At the r²SCAN ΔSCF on r²SCAN+rVV10 geometries level, a surface Zn atom (bonded to 2 O and 2 F, and to O of the adsorbate; 1.0 Å below the adsorbate-free surface's top heavy atom) beside intact adsorbed RuO4 on fluorinated wurtzite ZnO(10-10) with 11.9 F per nm² (at a coverage of 0.75/nm²) (remark: its lab check passed, but had no case like this; the surface is metastable, as it has a lower form; its calibration, in a metal, may not carry over) shows a binding energy Eb of the zinc 2p3/2 level with respect to the vacuum level of the surface without adsorbates (calibrated to one measured line) of 1028.04 eV.